Computed values

r2SCAN+U+rVV10 run on NiPd2F6 (Pbca, orthorhombic) finished: maximum atomic magnetic moment μ_max = 1.73 Bohr magnetons, saturation magnetic polarisation J_s = 0.00 T, energy change from FM to the most stable non-FM ordering = -59 meV per magnetic atom
r2SCAN+rVV10 run on Hf2SnO5 (R3m) finished: density = 9.04 g/cm³, decomposition energy (negative if stable) = 207 meV per atom, cohesive energy E_c = 6.94 eV/atom
r²SCAN run on Cu3RuO4 (Pnnm, orthorhombic) finished: volume per atom = 11.6 Å3/atom
r2SCAN+rVV10 run on Pd2SnRuTe6 (Pm, monoclinic) finished: density = 8.07 g/cm³, decomposition energy (negative if stable) = 37 meV per atom, cohesive energy E_c = 3.75 eV/atom, DOS at the Fermi level = 0.30 per eV per atom
r²SCAN run on AuGaHfO3 (R-3m) finished: computed bandgap energy = 0.00 eV
r²SCAN run on NaSrBe2Ni6ScAl13O36 (Pm, monoclinic) finished: density = 4.38 g/cm³, decomposition energy (negative if stable) = 36 meV per atom, cohesive energy E_c = 5.76 eV/atom
GW (G₀W₀@HSE06) run on Na2CdOF2 (I4/mmm, tetragonal) finished: computed bandgap energy = 3.22 eV
the RPA on formation and cohesion (on r2SCAN's orbitals) run on TiMo2Be9 (R-3m, rhombohedral) finished: E_coh (RPA) = 4.11 eV/atom
r2SCAN+DMFT on the frontier bands at 600 K run on SrCaCrTiO6 (P42/n, tetragonal) finished: instantaneous m_loc along one axis (DMFT, frontier bands) = 1.99 Bohr magnetons
HSE run on NdRu2O5 (Pnma, orthorhombic) finished: volume per atom = 11.5 Å3/atom
r2SCAN+U+rVV10 run on Ca3Cu8O11 (Ama2) finished: shear modulus = 56 GPa, elastic modulus = 148 GPa
r²SCAN run on Mn3RhH (Ama2) finished: ΔE_f = -0.22 eV/atom
r2SCAN+U+rVV10 run on MnWO4(SeO3) (P-3, trigonal) finished: density = 5.95 g/cm³, decomposition energy (negative if stable) = 65 meV per atom
r2SCAN+rVV10 run on Sc7Zr2S11 (P-1) finished: volume per atom = 19.0 Å3/atom
r2SCAN+rVV10 run on Os2HfGe (Fm-3m, cubic) finished: density = 17.21 g/cm³, decomposition energy (negative if stable) = 188 meV per atom, cohesive energy E_c = 7.31 eV/atom, DOS at the Fermi level = 0.02 per eV per atom
r²SCAN run on Zn2Al2O5 (P-4m2, tetragonal) finished: volume per atom = 10.2 Å3/atom